First-principles data

With LDA, we obtain for a neutral vacancy on the arsenic sublattice (site 2 of 3) in monoclinic AlGa2As3 (Cc, no. 9) (48-atom cell, from the pure elements) (remark: doubtful: it includes the strain energy of another functional's geometry) a formation enthalpy of 3.36 eV.

With r²SCAN, we obtain for a neutral vacancy on the selenium sublattice in cubic ordered YSe0.75S0.25 (Pm-3m, no. 221) (32-atom cell, from the pure elements) a formation enthalpy of 3.93 eV.

Calculations on neutral copper on the aluminum site (next to 4 Al, 6 Cu and 2 Zr) in monoclinic Al5Cu7Zr (C2, no. 5) (26-atom cell, from the pure elements) with r²SCAN yield a formation enthalpy of 0.78 eV.

Calculations on a neutral vacancy on the molybdenum sublattice (next to 6 Se) in monoclinic Mo3WSe7Te (Pm, no. 6) (24-atom cell, from the pure elements) with MACE-MPA-0 (machine-learned potential) (remark: doubtful: it includes the strain energy of another functional's geometry) yield a formation enthalpy of 3.62 eV.

With GGA-PBEsol, we obtain for a neutral Bi-on-I antisite in a sheet of Bi2O2BrI (24-atom cell, from the pure elements) (remark: doubtful) a formation enthalpy of 3.23 eV.

Calculations on neutral magnesium on the yttrium site in trigonal CuAgIrY3Mg3 (P3, no. 143) (27-atom cell, from the pure elements) with r²SCAN yield a formation enthalpy of 0.88 eV.

Calculations on a neutral vacancy on the lead sublattice (site 1 of 3) in orthorhombic ordered PbS0.8Te0.2 (Immm, no. 71) (30-atom cell, from the pure elements) with HSE (remark: doubtful: it includes the strain energy of another functional's geometry) yield a formation enthalpy of 2.40 eV.

With SevenNet-0 (machine-learned potential), we obtain for a neutral Ge vacancy in Ti2Mn2Ir2AlGe (P-4m2) (32-atom cell, from the pure elements) a formation enthalpy of 1.47 eV.

Calculations on neutral vanadium on the nickel site (next to 8 Ni, 2 Si and 2 V) in tetragonal Ni6VSi (P4/mmm, no. 123) (32-atom cell, from the pure elements) with HSE (remark: doubtful: it includes the strain energy of another functional's geometry) yield a formation enthalpy of 0.18 eV.

Calculations on a neutral vacancy on the hafnium sublattice (14-fold site) in trigonal Hf6BGe2 (P31m, no. 157) (27-atom cell, from the pure elements) with GGA-PBEsol yield a formation enthalpy of 3.91 eV.

Calculations on a neutral vacancy on the strontium sublattice in tetragonal AgRuSrP (P4/nmm, no. 129) (32-atom cell, from the pure elements) with HSE (remark: doubtful: it includes the strain energy of another functional's geometry) yield a formation enthalpy of 2.36 eV.

Calculations on a neutral hydrogen interstitial in trigonal RuAgKF6 (P312, no. 149) (27-atom cell, from the pure elements) with SOGGA (remark: doubtful: it includes the strain energy of another functional's geometry) yield a formation enthalpy of -0.21 eV.

With r²SCAN+SOC, we obtain for neutral germanium on the tellurium site (site 2 of 2) in rhombohedral GaY8Ge3Te4 (R-3m, no. 166) (32-atom cell, from the pure elements) (remark: doubtful: it includes the strain energy of another functional's geometry) a formation enthalpy of 2.64 eV.

With r²SCAN, we obtain for neutral zirconium on the titanium site in tetragonal Ti2ZrHf3N6 (P4/mmm, no. 123) (48-atom cell, from the pure elements) a formation enthalpy of -0.05 eV.

Calculations on a neutral hydrogen interstitial in tetragonal SnGa2La5 (I4/mcm, no. 140) (32-atom cell, from the pure elements) with r²SCAN yield a formation enthalpy of -0.84 eV.

With MACE-MPA-0 (machine-learned potential), we obtain for a neutral vacancy on the aluminum sublattice (site 3 of 4) in monoclinic Al5GaSc2N8 (Cm, no. 8) (32-atom cell, from the pure elements) a formation enthalpy of 7.65 eV.